| Compound | Space group | Case | Functional | Remark | E<sub>surf</sub> [J/m^2] |
|---|---|---|---|---|---|
| LaCu3P2 | C2/m | (100) surface, 6.6 Å film | HSE06 | doubtful: it includes the strain energy of another functional's geometry | 1.39 |
| ZrRuAl | P-62m | (10-10) surface, 8.4 Å film | HSE12s | doubtful: it includes the strain energy of another functional's geometry | 1.83 |
| LiTaIrAl | F-43m | (110) surface, 6.5 Å film | HISS | doubtful: it includes the strain energy of another functional's geometry | 2.75 |
| MnNiSn (110) | F-43m, No. 216 | film thickness 10.2 Å | PBEsol | - | 1.55 |
| Nb<sub>2</sub>Si<sub>2</sub>Ta (100) | P4/mbm, No. 127 | film thickness 6.7 Å | MS-B86bl | doubtful: it includes the strain energy of another functional's geometry | 2.62 |
| AlScTiZr (100) | P4/nmm, No. 129 | film thickness 10.4 Å | PBEsol | - | 1.69 |
| Al<sub>2</sub>Ga<sub>3</sub>InP<sub>6</sub> (100) | C2, No. 5 | film thickness 17.6 Å | PBEsol+D3(BJ) | doubtful: it includes the strain energy of another functional's geometry | 1.24 |
| Ba<sub>5</sub>Bi<sub>2</sub>O<sub>2</sub> (010) | C2/m, No. 12 | film thickness 5.5 Å | PBEsol | - | 0.38 |
| Hf4ZrC2N3 | C2/m | (100) surface, 9.3 Å film | TM | doubtful: it includes the strain energy of another functional's geometry | 3.25 |
| CuHgInTe<sub>3</sub> (010) | Cm, No. 8 | film thickness 8.9 Å | PET-OMat-S (machine-learned potential) | - | 0.21 |
| AuIn<sub>3</sub>Ni<sub>2</sub>Y<sub>3</sub> (10-10) | P-62m, No. 189 | film thickness 6.5 Å | HSE06 | doubtful: it includes the strain energy of another functional's geometry | 1.38 |
| GeSi<sub>5</sub>VW<sub>2</sub> (010) | Fmm2, No. 42 | film thickness 13.6 Å | r2SCAN | - | 2.48 |
| CaSc4Ga5 | P4/mmm | (110) surface, 4.8 Å film | PET-OMAD-S (machine-learned potential) | - | 1.11 |
| Mo<sub>6</sub>W (001) | I4/mmm, No. 139 | film thickness 11.0 Å | r2SCAN | - | 3.56 |
| InNTi<sub>3</sub> (010) | C2/m, No. 12 | film thickness 4.1 Å | vdW-DF-cx | doubtful: it includes the strain energy of another functional's geometry | 1.98 |
| CoPdSi4 | R-3m | (11-20) surface, 7.7 Å film | MACE-MPA-0 (machine-learned potential) | - | 1.29 |
| Bi<sub>2</sub>Br<sub>2</sub>MgMnS<sub>4</sub> (110) | C2/m, No. 12 | film thickness 11.1 Å | r2SCAN+rVV10 | not the ground state; doubtful: it includes the strain energy of another functional's geometry | 0.53 |
| NO<sub>2</sub>Zr<sub>6</sub> (001) | Pnnm, No. 58 | film thickness 14.6 Å | PBEsol | - | 1.91 |
| Cs<sub>2</sub>H<sub>5</sub>N (010) | Cm, No. 8 | film thickness 10.9 Å | PET-MAD-S 1.6+D3(BJ) (machine-learned potential) | - | 0.20 |
| Mo<sub>3</sub>Ta (001) | P4/nmm, No. 129 | film thickness 12.7 Å | r2SCAN | - | 4.03 |
| tetragonal YOCl | P4/nmm | (100) surface, 7.7 Å film | optB88-vdW | doubtful: it includes the strain energy of another functional's geometry | 0.97 |
| YbIr | Pm-3m | (110) surface, 6.9 Å film | HSE06 | doubtful: it includes the strain energy of another functional's geometry | 1.32 |
| Au<sub>2</sub>Yb (110) | I4/mmm, No. 139 | film thickness 10.3 Å | PBEsol | - | 0.87 |
| La<sub>2</sub>PdRu (110) | Fm-3m, No. 225 | film thickness 10.1 Å | PBEsol | - | 0.79 |